## MgBe2P2 [P-3m1], holes
HSE06 + spin-orbit coupling results
thermoelectric power (TEP) at 600 K with doping of 1e+18 per cubic centimetre: 592 μV K⁻¹
thermoelectric power (TEP) at 600 K with doping of 1e+19 per cubic centimetre: 395 μV K⁻¹
thermoelectric power (TEP) at 600 K with doping of 1e+20 per cubic centimetre: 208 μV K⁻¹
thermoelectric power (TEP) at 600 K with doping of 1e+21 per cubic centimetre: 74 μV K⁻¹

## hexagonal Ba₃InB₉O₁₈ [P6₃/m], free holes
HSE06 + spin-orbit coupling results
thermoelectric power (TEP) at 600 K with doping of 1e+18 per cubic centimetre: 758 μV K⁻¹
thermoelectric power (TEP) at 600 K with doping of 1e+19 per cubic centimetre: 560 μV K⁻¹
thermoelectric power (TEP) at 600 K with doping of 1e+20 per cubic centimetre: 362 μV K⁻¹
thermoelectric power (TEP) at 600 K with doping of 1e+21 per cubic centimetre: 165 μV K⁻¹

## rhombohedral Sr₆YGa(BO₃)₆ [R3̄], free holes
HSE06 + spin-orbit coupling results
remark: The holes are so heavy that they may hop rather than move in bands, which the calculation assumes
thermoelectric power (TEP) at 600 K with doping of 1e+18 per cubic centimetre: 854 μV K⁻¹
thermoelectric power (TEP) at 600 K with doping of 1e+19 per cubic centimetre: 656 μV K⁻¹
thermoelectric power (TEP) at 600 K with doping of 1e+20 per cubic centimetre: 457 μV K⁻¹
thermoelectric power (TEP) at 600 K with doping of 1e+21 per cubic centimetre: 258 μV K⁻¹

## Mg3CdO4 [Pmmm], electrons
r²SCAN + spin-orbit coupling results
thermoelectric power (TEP) at 600 K with doping of 1e+18 per cubic centimetre: -436 μV K⁻¹
thermoelectric power (TEP) at 600 K with doping of 1e+19 per cubic centimetre: -243 μV K⁻¹
thermoelectric power (TEP) at 600 K with doping of 1e+20 per cubic centimetre: -87 μV K⁻¹